Computed values

SiC (carborundum) (P6<sub>3</sub>mc), P_C substitutional defect at a (0001) double Shockley SF (DSSF) with (6,2) stacking, 4H polytype, Zhdanov numbers counted towards the Si face, charge +1; HSE06 on r²SCAN geometries (VASP) (remark: not checked against measurements; uncertain by about 0.01 eV from the potential step across the fault); energy change on moving the guest from a bulk cubic site on its lower-energy side of the polar fault to the site nearest the fault plane (negative if bound) 0.172 eV; energy change on moving the guest from a bulk cubic site on its lower-energy side of the polar fault to the lowest-energy site near the fault (negative if bound) 0.006 eV
cubic diindium trioxide, vacancy-carbon pair (V<sub>O</sub>–C<sub>O</sub>), charge +1, spin 1/2, about C1 symmetry, nucleus: In with 5 O at 2.12 to 2.23 Å and 1 C at 2.45 Å, 2.45 Å from the atom with the most spin; r²SCAN on HSE06 geometries (remark: this charge is never the stable one); C<sub>Q</sub>(¹¹⁵In) 80.5 MHz; site spin magnetisation (Voronoi-cell integration) 0.052 electrons